[GGA-PBEsol] In5PBi2Sb2 (I-4m2): calculated VBM–CBM gap = 0.00 eV
[SCAN] SbAlP2 (P-4m2), pressurized to 2 GPa: calculated VBM–CBM gap = 0.00 eV
[r2SCAN+rVV10] CBr2O4 (Pna21): calculated VBM–CBM gap = 2.39 eV
[r²SCAN] Al3Co3WTa (Pmm2): calculated VBM–CBM gap = 0.00 eV
[LAK] rock-salt CoO (Fm-3m), biaxially strained by -0.8% in the (110) plane (remark: not the ground state): calculated VBM–CBM gap = 0.00 eV
[HSE06+D3(BJ)] C9H4Cl3IO (P-1): calculated VBM–CBM gap = 4.39 eV
[WC] Co2NiTi (P4/mmm), pressurized to 5 GPa: calculated VBM–CBM gap = 0.00 eV
[GGA-PBEsol] ZrBi2CaO6 (R3): calculated VBM–CBM gap = 3.14 eV
[revTPSS] Ti6Sc2N (Fm-3m), +3% [001] uniaxial strain, lateral dimensions fixed: calculated VBM–CBM gap = 0.00 eV
[HSE] MgZn4O5 (Immm), +2% biaxial strain in the (001) plane: calculated VBM–CBM gap = 2.91 eV [observed: Zn0.8Mg0.2O (alloy, wurtzite, P63mc): optical gap = 3.75 eV (film, 300 K, nominal composition, Mg fraction 0.1725 by EDX, Tauc plot of absorption)]
[HSE03] FeLiI4 (P2/m), spin-polarized, FM: calculated VBM–CBM gap = 0.69 eV
[HSE12s] InSr (Cmcm): calculated VBM–CBM gap = 0.00 eV